FeB-type titanium monosilicide by PBE+D2 => electronic DOS in a window of about ±0.2 eV centered on the Fermi energy 0.313 states/eV per atom
Hf2Ni2Al (P4/mbm) by DFT-PBE => electronic DOS in a window of about ±0.2 eV centered on the Fermi energy 0.665 states/eV per atom
CsCl-type VMn, (110)-oriented surface, 6.1 Å film by DFT-PBE (remark: doubtful) => electronic DOS in a window of about ±0.2 eV centered on the Fermi energy 1.224 states/eV per atom
YInN2 (P4/mmm) by PW91 (remark: doubtful) => electronic DOS in a window of about ±0.2 eV centered on the Fermi energy 0.021 states/eV per atom
L12 Cu3Au (Pm-3m), (111) surface, 11.0 Å film by WC (remark: doubtful) => electronic DOS in a window of about ±0.2 eV centered on the Fermi energy 0.389 states/eV per atom
In (Im-3m), (111) surface, 6.4 Å film by DFT (LDA) => electronic DOS in a window of about ±0.2 eV centered on the Fermi energy 0.519 states/eV per atom
HfTiSi4 (F222), (110) surface, 4.2 Å film by DFT-PBEsol => electronic DOS in a window of about ±0.2 eV centered on the Fermi energy 0.478 states/eV per atom
tetragonal RuNiAl₂ (No. 123), (110)-oriented surface, 10.5 Å film by DFT-PBEsol => electronic DOS in a window of about ±0.2 eV centered on the Fermi energy 0.559 states/eV per atom
tetragonal Ag₂NiSn (No. 129) by DFT (LDA) => electronic DOS in a window of about ±0.2 eV centered on the Fermi energy 0.453 states/eV per atom
α-titanium (No. 194) by DFT-r2SCAN => electronic DOS in a window of about ±0.2 eV centered on the Fermi energy 0.864 states/eV per atom, Fermi velocity averaged over the Fermi surface 3.259 10⁵ m/s
hexagonal molybdenum mononitride (MoN) (No. 194), (101̄0)-oriented surface, 7.4 Å film by DFT-r2SCAN => electronic DOS in a window of about ±0.2 eV centered on the Fermi energy 0.560 states/eV per atom
rock-salt manganese(II) oxide (No. 225), (001)-oriented surface, 13.3 Å film by DFT-PBEsol (remark: not the ground state) => electronic DOS in a window of about ±0.2 eV centered on the Fermi energy 0.382 states/eV per atom, spin polarization near EF 40.33 %, highest spin moment of any atom 4.085 μ_B